GaAgP2S6 (C2) was studied in r2SCAN (remark: doubtful: it includes the strain energy of another functional's geometry), where its formation enthalpy equals -0.41 eV per atom.
Ag4Pd2InSb (Immm) was studied in optB88-vdW (remark: doubtful: it includes the strain energy of another functional's geometry), where its formation enthalpy equals -0.09 eV per atom.
Within PBEsol, a nanosheet of Pb8S4TeSe3 is found to have a formation enthalpy of -0.40 eV per atom.
BaHfF6 (Cmme) was studied in revTPSS (remark: doubtful: it includes the strain energy of another functional's geometry), where its formation enthalpy equals -3.87 eV per atom.
Within r2SCAN, La8As4SbP3 (I4/mmm) is found to have a formation enthalpy of -1.79 eV per atom.
Sc4As3Se (Pm-3m) was studied in r2SCAN, where its formation enthalpy equals -1.72 eV per atom.
Within r2SCAN+SOC, AuTi4C2Sb (P-6m2) (remark: doubtful: it includes the strain energy of another functional's geometry) is found to have a formation enthalpy of -0.78 eV per atom.
La4SiGeBr4 (P2/m) was studied in rev-vdW-DF2, where its formation enthalpy equals -1.64 eV per atom.
Within SevenNet-0 (machine-learned potential), HfGeSi2O8 (Cmm2) is found to have a formation enthalpy of -2.50 eV per atom.
Within r2SCAN+D3(BJ), a nanosheet of SnTiSe2Te2 (P2/m) (1-layer) is found to have a formation enthalpy of -0.53 eV per atom.
Within HSE06, Bi2ZnSr6 (P-62m) (remark: doubtful: it includes the strain energy of another functional's geometry) is found to have a formation enthalpy of -0.59 eV per atom.
Within HSE06, Ru3VGe2 (P4/mmm) (remark: doubtful: it includes the strain energy of another functional's geometry) is found to have a formation enthalpy of -0.49 eV per atom.
ZnYMg (P-62m) was studied in OFR2 (remark: doubtful: it includes the strain energy of another functional's geometry), where its formation enthalpy equals -0.31 eV per atom.
Within r2SCAN, Sn3Zn3Ta2ZrMg3 (P-1) is found to have a formation enthalpy of -0.01 eV per atom.
Ni2PtCo2 (I4/mmm) was studied in r2SCAN+rVV10 (remark: doubtful: it includes the strain energy of another functional's geometry), where its formation enthalpy equals -0.01 eV per atom.
Y2Ni8InSnAl4 (C2/m) was studied in BEEF-vdW, where its formation enthalpy equals -0.41 eV per atom.
SrPt2CuSi2 (P-3m1) was studied in r2SCAN+SOC (remark: doubtful: it includes the strain energy of another functional's geometry), where its formation enthalpy equals -0.77 eV per atom.
SnZrHfS2Te3Se (Cm) was studied in HSE06+D3(BJ), where its formation enthalpy equals -1.00 eV per atom.
Pd5Te2 (C2/m) was studied in r2SCAN, where its formation enthalpy equals -0.28 eV per atom.
CrBaS3 (P63/mmc) was studied in PBEsol, where its formation enthalpy equals -1.28 eV per atom.
Within r2SCAN-L, CuLa3GeS7 (P63) (remark: doubtful: it includes the strain energy of another functional's geometry) is found to have a formation enthalpy of -1.77 eV per atom.
Within HSE06, Al4NiIr2Ru (P4mm) (remark: doubtful: it includes the strain energy of another functional's geometry) is found to have a formation enthalpy of -1.03 eV per atom.
Within PBEsol, MgHgZn2TeSe3 (Cm) is found to have a formation enthalpy of -0.60 eV per atom.
CuPt3 (R-3m) was studied in PET-MAD-S 1.6 (machine-learned potential), where its formation enthalpy equals -0.11 eV per atom.